With CHGNet 0.3.0 (machine-learned potential), we obtain for a sheet of VSnS4 (on the lattice of NbSnS4) a minimum optical phonon frequency ω_min at the Γ point (imaginary modes negative) of -151.1 cm^-1.